At the r2SCAN+rVV10 level, an M-phase (P21/c) HfO2 (-101) film with 8 layers of metal ions and vacuum on both sides (35 Å² surface cell, 1 HF added to each of the top and bottom faces) (remark: not checked against measurements) shows a mean QTAIM charge of the cations in cation plane 1 from the surface (top and bottom averaged) of 2.65 e, a mean QTAIM charge of the cations in cation plane 2 from the surface (top and bottom averaged) of 2.66 e, a mean QTAIM charge of the cations in cation plane 3 from the surface (top and bottom averaged) of 2.65 e and a mean QTAIM charge of the cations in cation plane 4 from the surface (top and bottom averaged) of 2.65 e. According to r2SCAN+rVV10, an M-phase (P21/c) ZrO2 (011) film with 8 layers of metal ions and vacuum on both sides (38 Å² surface cell, 5 H2O added to each of the top and bottom faces) (remark: not checked against measurements) has a mean QTAIM charge of the cations in cation plane 1 from the surface (top and bottom averaged) of 2.71 e, a mean QTAIM charge of the cations in cation plane 2 from the surface (top and bottom averaged) of 2.68 e, a mean QTAIM charge of the cations in cation plane 3 from the surface (top and bottom averaged) of 2.68 e and a mean QTAIM charge of the cations in cation plane 4 from the surface (top and bottom averaged) of 2.67 e. At the r2SCAN+rVV10 level, an M-phase (P21/c) Hf0.5Zr0.5O2 (110) film with 8 layers of metal ions and vacuum on both sides (alternating Hf/Zr layers, 3 substitution(s) of 2 F for one O per 38 Å² cell on each side) (remark: not checked against measurements) shows a mean Bader charge of the cations in cation layer 1 from the higher-vacuum-level face of 2.72 e, a mean Bader charge of the cations in cation layer 2 from the higher-vacuum-level face of 2.72 e, a mean Bader charge of the cations in cation layer 3 from the higher-vacuum-level face of 2.66 e, a mean Bader charge of the cations in cation layer 4 from the higher-vacuum-level face of 2.66 e, a mean Bader charge of the cations in cation layer 5 from the higher-vacuum-level face of 2.66 e and a mean Bader charge of the cations in cation layer 6 from the higher-vacuum-level face of 2.66 e.